Computed values

- Mg2MnO4 (Pbam): r2SCAN meta-GGA maximum local spin moment 2.940 μ_B
- B20 nickel monosilicide: r2SCAN meta-GGA electronic DOS in a window of about ±0.2 eV centered on the Fermi energy 0.307 states/eV per atom
- Co₃Cr₃O₈ (#166): PBE+U maximum local spin moment 2.920 μ_B
- GeSiO₄ (#65), +1% uniaxial strain along [010]: r2SCAN0 computed E_g^dir 6.313 eV
- SnPtCoAu (#216): GGA-PBE net magnetic moment μ 0.42 μB per atom
- B2NP (P-6m2), at 1.5 GPa: r2SCAN+rVV10 ΔV/V_0 -4.580 %
- Rb4PBr (P-6m2): PBE+D3(BJ) B_0 13 GPa
- Co₃Zr₂Li₅O₁₀ (#1): PBE+U volume per atom 10.0 Å3/atom